Simulation summary

Formula & System & Method & Remark & ²⁹Si Fermi contact term [MHz] & Axial spin-dipolar term b of the ²⁹Si A-tensor (A∥ = a_iso + 2b) [MHz] \\
\hline
elemental silicon (Si) & point defect Rh_{Si}, charge 0, spin 1/2, about C3v symmetry, nucleus: Si with 1 Rh at 2.34 Å and 3 Si at 2.34 Å, with the most spin & r2SCAN on HSE06 geometries & sensitive to the k-mesh; the isotropic part lacks core polarization & -80.6 & -26.7 \\